* C2OZr3 (space group C2/m, no. 12): r2SCAN meta-GGA resistivity times mean free path along worst axis 16.3 ×10⁻¹⁶ Ω m²
* AuNb3Ta6 (space group P2_1/m, no. 11): r2SCAN meta-GGA resistivity times mean free path along worst axis 22.8 ×10⁻¹⁶ Ω m²
* PrMn2Si2 (space group I4/mmm): r2SCAN meta-GGA resistivity times mean free path along worst axis 25.9 ×10⁻¹⁶ Ω m²
* Ni3Si7Sr3 (space group Amm2, no. 38): r2SCAN meta-GGA resistivity times mean free path along worst axis 64.9 ×10⁻¹⁶ Ω m²
* CaIn6Sn (space group P4/mmm): r2SCAN meta-GGA resistivity times mean free path along worst axis 12.5 ×10⁻¹⁶ Ω m²
* BaCa4Zn (space group P4/mmm, no. 123): r2SCAN meta-GGA resistivity times mean free path along worst axis 64.3 ×10⁻¹⁶ Ω m², spin polarisation of current -4 %
* Ag3RuCl8 (space group C222): r²SCAN+rVV10 resistivity times mean free path along worst axis 458 ×10⁻¹⁶ Ω m², spin polarisation of current 7 %
* NiPd2Zn3 (space group P4/mmm, no. 123): r2SCAN meta-GGA resistivity times mean free path along worst axis 12.2 ×10⁻¹⁶ Ω m²
* Au5Cu2Ga (space group I4/mmm, no. 139): r2SCAN meta-GGA resistivity times mean free path along worst axis 11.6 ×10⁻¹⁶ Ω m²
* Co7Rh (space group P-6m2, no. 187): r2SCAN meta-GGA resistivity times mean free path along worst axis 9.90 ×10⁻¹⁶ Ω m², spin polarisation of current 48 %
* Ni9Ga2Sb (space group P4/mmm): r2SCAN meta-GGA resistivity times mean free path along worst axis 147 ×10⁻¹⁶ Ω m²
* Mn5N4O (space group Immm, no. 71): r2SCAN meta-GGA resistivity times mean free path along worst axis 19.9 ×10⁻¹⁶ Ω m²
* HfMnZn11 (space group C2/m, no. 12): r2SCAN meta-GGA resistivity times mean free path along worst axis 40.1 ×10⁻¹⁶ Ω m²
* Fe3MnMo2 (space group P6_3/mmc, no. 194): r2SCAN meta-GGA resistivity times mean free path along worst axis 24.3 ×10⁻¹⁶ Ω m², spin polarisation of current 29 %
* CaMgRh (space group P-62m, no. 189): r2SCAN meta-GGA resistivity times mean free path along worst axis 23.5 ×10⁻¹⁶ Ω m²
* RhSbTe4 (space group P2/m): r²SCAN+rVV10 resistivity times mean free path along worst axis 22.7 ×10⁻¹⁶ Ω m²
* IrLa6Ni2 (space group P2_1/c, no. 14): r2SCAN meta-GGA resistivity times mean free path along worst axis 39.3 ×10⁻¹⁶ Ω m²
* Al3Au5 (space group Cm, no. 8): r2SCAN meta-GGA resistivity times mean free path along worst axis 34.2 ×10⁻¹⁶ Ω m²
* Ga8In3Sn (space group P3m1, no. 156): r2SCAN meta-GGA resistivity times mean free path along worst axis 10.0 ×10⁻¹⁶ Ω m²
* SmFe4Al8 (space group I4/mmm): r2SCAN meta-GGA resistivity times mean free path along worst axis 24.1 ×10⁻¹⁶ Ω m², spin polarisation of current 20 %
* ordered AgIn0.5Ga1.5 (space group R-3m, no. 166): r2SCAN meta-GGA resistivity times mean free path along worst axis 14.9 ×10⁻¹⁶ Ω m²
* Au3Hf (space group I4/mmm, no. 139): r2SCAN meta-GGA resistivity times mean free path along worst axis 16.4 ×10⁻¹⁶ Ω m²
* NbPdPt2 (space group Pmmn, no. 59): r2SCAN meta-GGA resistivity times mean free path along worst axis 28.0 ×10⁻¹⁶ Ω m²
* hexagonal close-packed Zn: r2SCAN meta-GGA resistivity times mean free path along worst axis 11.5 ×10⁻¹⁶ Ω m²
* ZrRh (space group Cmcm): r2SCAN meta-GGA resistivity times mean free path along worst axis 18.4 ×10⁻¹⁶ Ω m²
* CaGa9Y2 (space group P4/mmm, no. 123): r2SCAN meta-GGA resistivity times mean free path along worst axis 10.8 ×10⁻¹⁶ Ω m²
* ordered Hf0.8Ti0.2Ru (space group P4/mmm, no. 123): r2SCAN meta-GGA resistivity times mean free path along worst axis 25.8 ×10⁻¹⁶ Ω m²
* AuGeLa (space group P-6m2, no. 187): r2SCAN meta-GGA resistivity times mean free path along worst axis 28.2 ×10⁻¹⁶ Ω m²
* Cu3P4Sr2 (space group Ibam, no. 72): r2SCAN meta-GGA resistivity times mean free path along worst axis 34.0 ×10⁻¹⁶ Ω m²
* Mg5NiPt4 (space group P4/mmm, no. 123): r2SCAN meta-GGA resistivity times mean free path along worst axis 14.2 ×10⁻¹⁶ Ω m²
* Ca3Ga3PdSn2 (space group P-62m, no. 189): r2SCAN meta-GGA resistivity times mean free path along worst axis 25.6 ×10⁻¹⁶ Ω m²
* Ca2Ni3Si5 (space group Ibam, no. 72): r2SCAN meta-GGA resistivity times mean free path along worst axis 22.0 ×10⁻¹⁶ Ω m²